Q: What does DFT-r2SCAN give for TaW₃Mo₁₆N₁₀ in Imm2?
A: The density is 11.03 g/cm³, the energy above competing phases is 85 meV/atom and the states at Fermi level is 0.51 per eV per atom.

Task: estimate the DFT-r2SCAN result for Cs₃ReO₅ in Cmcm.
Answer: density 5.66 g/cm³, energy above competing phases -118 meV/atom and cohesive energy 4.62 eV/atom

Task: estimate the DFT-r2SCAN result for Ba2CeNbN4 in P4mm.
Answer: density 6.15 g/cm³, cohesive energy 5.47 eV/atom and states at Fermi level 0.177 per eV per atom

Task: estimate the DFT-PBEsol result for BaNi₂B₂ in Cmcm.
Answer: density 5.83 g/cm³, energy above competing phases -7 meV/atom and states at Fermi level 0.50 per eV per atom

Q: What does DFT-r2SCAN give for Hf₂MoAl₃ in P6₃/mmc?
A: The density is 8.44 g/cm³, the energy above competing phases is 27 meV/atom, the cohesive energy is 5.28 eV/atom and the states at Fermi level is 0.76 per eV per atom.

Task: estimate the DFT-HSE06 result for Ba2HoGaSe5 in P-1.
Answer: density 5.62 g/cm³ and energy above competing phases 1 meV/atom

Q: What does r2SCAN+rVV10 give for NaCdAlAs₂ in Cmc2₁?
A: The density is 4.37 g/cm³, the energy above competing phases is 91 meV/atom and the cohesive energy is 2.92 eV/atom.

Task: estimate the r2SCAN+rVV10 result for TlBa₄Ti₂Ta₃O₁₆ in P4/mmm.
Answer: density 7.39 g/cm³, energy above competing phases 23 meV/atom and cohesive energy 6.75 eV/atom

Q: What does DFT-r2SCAN give for Sc₃WRu₄ in Im3̄m?
A: The density is 9.55 g/cm³, the cohesive energy is 6.18 eV/atom and the states at Fermi level is 0.298 per eV per atom.

Task: estimate the DFT-r2SCAN result for Fe₂W₄O₁₁Te₂ in Cmmm.
Answer: density 6.93 g/cm³, energy above competing phases 59 meV/atom, cohesive energy 5.84 eV/atom and states at Fermi level 0.17 per eV per atom

Task: estimate the DFT-r2SCAN result for TlLa₂SbO₆ in P2₁/c.
Answer: density 7.05 g/cm³, energy above competing phases 83 meV/atom and cohesive energy 5.49 eV/atom

Q: What does r2SCANh give for LiAcMg₇Zn₁₅N₁₆ in P3m1?
A: The density is 5.89 g/cm³ and the energy above competing phases is 70 meV/atom.